Calculated properties

a-Ti0.50Si0.50/Si (contact sample 20, dopant: B_Si, plane 3, site 1, NN: 4 Si); a tunnelling model on r2SCAN (our DFT code, unrelaxed); log₁₀ of contact resistivity ρc in Ω-cm² -9.38
P for Si in plane 4 (site 1, with 2 Ge and 2 Si as neighbours) at a contact of amorphous Ti0.62(Si,Ge)0.38 on Si0.5Ge0.5, sample 1; a tunnelling model on HSE06+SOC; log₁₀ of contact resistivity ρc in Ω-cm² -9.40
S substituting for Si in the film (site 1, 4 Ti and 3 Si neighbors) of the amorphous Ti0.50Si0.50/Si contact (wide sample 8); a tunnelling model on r2SCAN (VASP, unrelaxed); log₁₀ of contact resistivity ρc in Ω-cm² -9.20
sample 1 of the Si/amorphous Ti0.62Si0.38 junction with Si replaced by As at site 9 of the film (neighbour shell of 7 Ti and 1 Si); a tunnelling model on HSE06+SOC; log₁₀ of contact resistivity ρc in Ω-cm² -9.11